{"formula": "Nb₂Ru₂Zn", "sg": "No. 63", "xc": "r²SCAN", "absorption cross section per particle volume (C_abs/V) for a small sphere immersed in water, 400 to 700 nm [μm²/μm³]": 7.3, "absorption cross section per particle volume (C_abs/V) for a small sphere immersed in water, 700 to 1350 nm [μm²/μm³]": 3.4}
{"formula": "WPt", "sg": "No. 51", "xc": "r²SCAN", "shear modulus [GPa]": 159, "modulus of elasticity in tension [GPa]": 410, "Poisson ratio (ν)": 0.29, "density [g/cm3]": 20.6, "bulk modulus under hydrostatic loading [GPa]": 321, "Ranganathan–Ostoja-Starzewski anisotropy index": 0.23}
{"formula": "LaAgSnSe3", "sg": "Pnma", "xc": "r2SCAN+rVV10", "n(Ag 4d) per atom summed over filled states": 9.8, "Ag 4d-band center vs. VBM (occupied states) [eV]": -4.18, "n(La 5d) per atom summed over filled states": 1.8, "n(La 4f) per atom summed over filled states": 0.2, "La 4f-band center vs. VBM (occupied states) [eV]": -1.52, "n(Sn 5s) per atom summed over filled states": 1.9}
{"formula": "KTlSeO3", "sg": "P-3m1", "xc": "r²SCAN", "mean atoms-in-molecules (AIM) charge on K [e]": 0.87, "mean atoms-in-molecules (AIM) charge on Tl [e]": 0.76, "mean atoms-in-molecules (AIM) charge on Se [e]": 1.96, "mean atoms-in-molecules (AIM) charge on O [e]": -1.19}
{"formula": "Ce₂SnBr₈", "sg": "No. 12", "xc": "r2SCAN+rVV10", "m*_DOS (electrons) [m_0]": 34, "effective DOS Nc (T = 300 K) [cm^-3]": 5e+21, "E(next same-spin CB) − E(lowest CB) [eV]": 0.00, "mdh* [m_0]": 23, "effective density of states in the valence band at 300 K [cm^-3]": 2.8e+21, "separation of the two highest valence bands in the VBM spin channel [eV]": 0.00}
{"formula": "stannite Cu₂HgSnSe₄", "case": "119Sn Mössbauer spectrum", "xc": "r²SCAN", "chemical isomer shift of tin relative to SnO₂ or CaSnO₃ [mm/s]": 1.93, "QS(Sn) [mm/s]": 0.16, "principal EFG component Vzz at the Sn site [×10²¹ V/m²]": -1.92, "Sn-site field-gradient asymmetry parameter": 0.00}
{"formula": "CaMg₂Pt₂", "sg": "No. 139", "xc": "r²SCAN", "dip position in the reflection spectrum [nm]": 640, "reflectance R(λ_dip) [%]": 46}
{"formula": "RbLi(NH2)2", "sg": "Pnma", "xc": "r2SCAN+rVV10", "energy separation between the two highest valence bands [eV]": 0.00}
{"formula": "Rh₅PdAl₆", "sg": "No. 71", "xc": "r²SCAN", "average volume per atom [Å^3/atom]": 13.4}
{"formula": "Mn₃Ir", "sg": "No. 123", "xc": "r²SCAN", "total magnetic moment per atom [μB/atom]": 1.11}
{"formula": "Sc₂CoNiGa₁₀", "sg": "No. 123", "xc": "r²SCAN", "mean atoms-in-molecules (AIM) charge on Sc [e]": 1.42, "mean atoms-in-molecules (AIM) charge on Co [e]": -0.58, "mean atoms-in-molecules (AIM) charge on Ni [e]": -0.59, "mean atoms-in-molecules (AIM) charge on Ga [e]": -0.17}
{"formula": "ScPd3Au2", "sg": "Cmmm", "xc": "r²SCAN", "n(Sc 3d) per atom summed over filled states": 1.7, "band center ε_3d − EF of occupied Sc states [eV]": -3.05, "n(Pd 4d) per atom summed over filled states": 9.4, "band center ε_4d − EF of occupied Pd states [eV]": -2.73, "n(Au 5d) per atom summed over filled states": 9.7, "band center ε_5d − EF of occupied Au states [eV]": -4.55}